Nb<sub>2</sub>Se<sub>3</sub>Te (P3m1, no. 156)
functional: PBE+D3(BJ)
ρ: 7.030 g/cc
average distance from each atom to its closest neighbor: 2.627 Å
lattice constant a: 3.479 Å
cell length c: 24.80 Å
average distance from the Nb site to its 6 nearest neighbors: 2.644 Å

KInOS (Pmm2, no. 25)
functional: PBE
ρ: 3.395 g/cc
average distance from each atom to its closest neighbor: 2.347 Å
lattice constant a: 3.602 Å
b: 4.062 Å
cell length c: 6.750 Å
average distance from the K site to its 2 nearest neighbors: 2.631 Å